| Crystal | Space group | System | Functional | Remark | Surface energy [J/m²] |
|---|---|---|---|---|---|
| PtZn3 | I4/mmm | (100) surface, 5.6 Å film | DFT-HSE06 | doubtful: it includes the strain energy of another functional's geometry | 1.38 |
| Ag1 La3 O6 | P2/m, #10 | (110)-oriented surface, 12.7 Å slab | DFT-PBEsol | - | 0.70 |
| Ba2CaTaO6 | C2/m | (010) surface, 8.9 Å film | DFT-PBEsol | - | 1.01 |
| Y7Pd2Se2 | Imm2 | (010) surface, 7.6 Å film | DFT-PBEsol | - | 1.48 |
| PuB12 | Fm-3m | (001) surface, 11.1 Å film | DFT-HSE06 | doubtful: it includes the strain energy of another functional's geometry | 4.22 |
| NbPdSi | Pnma | (010) surface, 9.4 Å film | rMS-RPBEl | doubtful: it includes the strain energy of another functional's geometry | 2.41 |
| Li1 Na1 Se2 Zn1 | C2/m, #12 | (110)-oriented surface, 7.6 Å slab | DFT-HSE06 | - | 0.49 |
| ordered AlP0.8As0.2 | Cm, #8 | (010)-oriented surface, 3.9 Å slab | DFT-r2SCAN | - | 0.79 |
| ordered Ta0.5Nb0.5N | P-62m, #189 | (10-10)-oriented surface, 14.6 Å slab | HSE12 | doubtful: it includes the strain energy of another functional's geometry | 3.62 |
| Cu1 In1 Pd2 | P3m1, #156 | (11-20)-oriented surface, 4.4 Å slab | DFT-r2SCAN | - | 1.10 |
| Bi3 Sb2 Te2 | C2/m, #12 | (110)-oriented surface, 8.5 Å slab | BEEF-vdW | doubtful: it includes the strain energy of another functional's geometry | 0.30 |
| Ca2 N3 Nb1 | C2/c, #15 | (001)-oriented surface, 10.5 Å slab | DFT-r2SCAN | - | 1.46 |
| Al5 Fe1 | Pmma, #51 | (001)-oriented surface, 20.8 Å slab | DFT-r2SCAN | - | 1.35 |
| MgCo4Ge6 | I-42m | (001) surface, 4.3 Å film | DFT-PBEsol | - | 1.69 |
| Mg1 Pt2 Sn3 Sr2 | Cm, #8 | (010)-oriented surface, 11.1 Å slab | r2SCAN+SOC | doubtful: it includes the strain energy of another functional's geometry | 0.96 |
| La2 Pd2 Sn1 | P4/mbm, #127 | (100)-oriented surface, 15.6 Å slab | DFT-PBEsol | - | 1.25 |